r²SCAN on HSE06 geometries predicts that carbon on the oxygen site next to hafnium on the zirconium site in baddeleyite (ZrO₂) (-1 charge state, spin-1/2, at the O site with 4 Zr neighbors at an average distance of 2.21 Å, near-C1 symmetry) (remark: this charge is never the stable one) has a sum of C atomic spin populations of 0.68 electrons, a sum of Hf atomic spin populations of 0.00 electrons, a sum of O atomic spin populations of 0.19 electrons and a sum of Zr atomic spin populations of 0.13 electrons.
DD-PBE0 on HSE06 geometries gives carbon on a lattice site next to nitrogen on a lattice site in diamond-cubic Ge (defect charge -2, spin quantum number S = 1/2, quasi-C1 symmetry, lattice fixed at experiment) (remark: probably depends on the cell's size) a sum of C atomic spin populations of 0.00 electrons, a sum of Ge atomic spin populations of 1.00 electrons and a sum of N atomic spin populations of 0.00 electrons.
DD-PBE0 on HSE06 geometries predicts that carbon on the oxygen site next to magnesium on the hafnium site in ordered Hf₀.₅Zr₀.₅O₂ in Pc, no. 7 (spin-1/2 center of approximate C1 symmetry in the -1 charge state, on the O site bonded to 2 Hf and 1 Zr (mean bond length 2.11 Å), polar o-phase, Hf and Zr ordered on alternate (001) planes) has a sum of C atomic spin populations of 0.61 electrons, a sum of Hf atomic spin populations of 0.06 electrons, a sum of Mg atomic spin populations of 0.01 electrons, a sum of O atomic spin populations of 0.25 electrons and a sum of Zr atomic spin populations of 0.07 electrons.
PBEsol on HSE06 geometries gives molybdenum on the silicon site in 4H-SiC (4H polytype, quasi-cubic silicon site, +1 charge state, spin-1/2, approximately Cs symmetry) (remark: a mean over unlike nuclei or directions) a sum of C atomic spin populations of 0.14 electrons, a sum of Mo atomic spin populations of 0.69 electrons and a sum of Si atomic spin populations of 0.17 electrons.
DD-PBE0 on HSE06 geometries predicts that yttrium on a lattice site in cubic diamond (C) (spin-3/2 defect with charge +2 in a roughly C_3v configuration) (remark: the ground state is unsure) has a sum of C atomic spin populations of 2.71 electrons and a sum of Y atomic spin populations of 0.29 electrons.
PBEsol on HSE06 geometries predicts that carbon on the oxygen site next to magnesium on the hafnium site in monoclinic HfO₂ in P2₁/c, no. 14 (defect charge 0, spin quantum number 1, O lattice site coordinated to 3 Hf, ⟨d⟩ = 2.08 Å, point symmetry approx. C1) (remark: the ground state is unsure) has a sum of C atomic spin populations of 1.13 electrons, a sum of Hf atomic spin populations of 0.26 electrons, a sum of Mg atomic spin populations of 0.03 electrons and a sum of O atomic spin populations of 0.58 electrons.